Computed values

Within r2SCAN with a full core hole, an O atom (neighbours Ga at 1.85 Å (which has 4 O), In at 2.07 Å (4 O), In at 2.16 Å (5 O); 2.84 Å from the defect) at an O vacancy (charge +2; the missing O was bonded to 1 In, 1 Ga and 1 Zn; nearest metals Ga at 1.8 Å, Zn at 1.8 Å, In at 2.2 Å, Zn at 2.8 Å and Zn at 3.3 Å) in low-density amorphous InGaZnO4 (5.53 g/cm³) (1 eV smearing, energy calibration from the experimental ZnO peak position) (remark: such values missed their lab check; a learned potential made the glass) is found to have an onset of the O K-edge absorption (where the cross-section reaches 0.25 Mb) of 531.25 eV, a centroid of the O K-edge absorption (over 528 to 548 eV) of 538.59 eV, a peak energy of the O K-edge absorption (1st of 4 peaks) of 532.9 eV, a peak energy of the O K-edge absorption (2nd of 4 peaks) of 537.8 eV, a peak energy of the O K-edge absorption (3rd of 4 peaks) of 540.6 eV and a peak energy of the O K-edge absorption (4th of 4 peaks) of 544.5 eV.